{"formula": "RbKAlF5", "sg": "Pmmm", "case": "neutral Al vacancy, 32-atom cell", "xc": "r2SCAN+rVV10", "total spin magnetic moment of the cell [μ_B]": 3, "largest atomic spin magnetic moment [μ_B]": 0.619}
{"formula": "Sr3CoZnO6", "sg": "R-3c, rhombohedral", "case": "Cu-on-Zn substitution (Cu_Zn), 1-in-4 replacement", "xc": "DFT-r2SCAN", "remark": "doubtful", "total spin magnetic moment of the cell [μ_B]": 3}
{"formula": "Mo2S3Se", "sg": "R3m, rhombohedral", "case": "P-on-Se substitution (P_Se) (site 1 of 2), 1-in-6 replacement", "xc": "r2SCAN+D3(BJ)", "remark": "doubtful", "total spin magnetic moment of the cell [μ_B]": 0.000, "largest atomic spin magnetic moment [μ_B]": 0.000}
{"formula": "o-hafnium oxide", "sg": "Pca2_1, orthorhombic", "case": "Y-on-Hf substitution (Y_Hf), Y doping level: 25%", "xc": "AM05", "total spin magnetic moment of the cell [μ_B]": 1, "largest atomic spin magnetic moment [μ_B]": 0.225}
{"formula": "ZrSSe", "sg": "Pm, monoclinic", "case": "Nb-on-Zr substitution (Nb_Zr) (next to 4 S and 2 Se), 1-in-8 replacement", "xc": "BEEF-vdW", "remark": "doubtful", "total spin magnetic moment of the cell [μ_B]": 0.997, "largest atomic spin magnetic moment [μ_B]": 0.559}
{"formula": "CaF2", "sg": "Fm-3m", "case": "Bi substituting for Ca, 1 in 16", "xc": "DFT-r2SCAN", "total spin magnetic moment of the cell [μ_B]": 1, "largest atomic spin magnetic moment [μ_B]": 0.326}
{"formula": "Ga3Al2PAs4", "sg": "P1, triclinic", "case": "neutral As monovacancy (V_As) (site 1 of 4), 30-atom supercell", "xc": "DFT-r2SCAN", "remark": "doubtful: the moment doesn't fit the electron count, so bands are partly filled on this k-mesh", "total spin magnetic moment of the cell [μ_B]": 0.833, "largest atomic spin magnetic moment [μ_B]": 0.099}
{"formula": "HCoO2", "sg": "R-3m, rhombohedral", "case": "neutral Co monovacancy (V_Co), 64-atom supercell", "xc": "B1WC", "total spin magnetic moment of the cell [μ_B]": 3}
{"formula": "rhombohedral aluminum carbide", "case": "Cr-on-Al substitution (Cr_Al) (4-fold site), 1-in-36 replacement", "xc": "DFT-PBEsol", "remark": "doubtful: the moment doesn't fit the electron count, so bands are partly filled on this k-mesh", "total spin magnetic moment of the cell [μ_B]": 2.689, "largest atomic spin magnetic moment [μ_B]": 1.720}
{"formula": "hexagonal Gd2O3", "sg": "P-3m1", "case": "C substituting for O (6-fold site), 1 in 18", "xc": "DFT-r2SCAN", "total spin magnetic moment of the cell [μ_B]": 86, "largest atomic spin magnetic moment [μ_B]": 6.769}
{"formula": "Pb2HfSnO6", "sg": "R3, rhombohedral", "case": "Al-on-Pb substitution (Al_Pb) (site 1 of 2), 1-in-6 replacement", "xc": "vdW-DF-cx", "total spin magnetic moment of the cell [μ_B]": 1, "largest atomic spin magnetic moment [μ_B]": 0.323}
{"formula": "HgMnF6", "sg": "R-3, rhombohedral", "case": "neutral Hg monovacancy (V_Hg), 32-atom supercell", "xc": "DFT-PBEsol", "total spin magnetic moment of the cell [μ_B]": 10, "largest atomic spin magnetic moment [μ_B]": 2.437}